{"formula": "CuPt-ordered In2PAs", "sg": "R3m", "case": "+1% uniaxial strain along [0001], other dimensions held", "xc": "GGA-PBE", "lowest optical phonon frequency at Γ (imaginary shown as negative) [cm-1]": 48.70}
{"formula": "Ru₂AlNi", "sg": "P2/m", "case": "under an applied pressure of 5 GPa", "xc": "DFT-LDA", "average DOS within approximately ±0.2 eV of the Fermi level [states/eV per atom]": 1.084, "average band velocity magnitude at E_F [10⁵ m/s]": 2.874}
{"formula": "CaCdI₄", "sg": "C2/m", "xc": "PET-OMat-S+D3(BJ) (machine-learned potential)", "remark": "without LO-TO splitting", "highest phonon wavenumber at q = 0 (without LO–TO splitting) [cm-1]": 201}
{"formula": "TiO2", "sg": "P3221", "case": "+1.5% biaxial strain in the (0001) plane, other dimensions held", "observed": "unstrained TiO2 (anatase, I41/amd): electron mass 1 m_e (smallest effective mass, slightly oxygen-deficient)", "xc": "DFT-LDA", "electron effective mass [m₀]": 1.61}
{"formula": "WTiV₂O₈", "sg": "Pm", "case": "[010]–[001] shear strain: +3.6%", "xc": "SevenNet-0 (machine-learned potential)", "E_strain [meV atom⁻¹]": 1.815, "τ [GPa]": 1.592}
{"formula": "CuPt-ordered Ga₂PAs", "case": "under biaxial strain of +1.5% in the (112̄0) plane, other dimensions fixed", "observed": "unstrained GaP0.5As0.5 (alloy, F-43m): band gap 2.05 eV", "xc": "HSE06@PBE", "calculated energy band gap [eV]": 1.51}
{"formula": "TiIn", "sg": "P4/mmm", "xc": "SevenNet-0 (machine-learned potential)", "atomic volume [Å³ per atom]": 19.2}
{"formula": "Pb₂SrP₂O₈", "sg": "R3̄m", "xc": "revTPSS", "remark": "doubtful: it includes the strain energy of another functional's geometry", "formation energy per atom [eV atom⁻¹]": -2.23}